Computed values

FrRb2TaTe4(100) surface (space group I-42m) (8.7 Å film) was studied in HISS (remark: doubtful: it includes the strain energy of another functional's geometry), where its E_surf equals 0.14 J/m2.

Within r²SCAN, AuNiSn4(010) surface (space group P21/c) (12.7 Å film) is found to have an E_surf of 0.53 J/m2.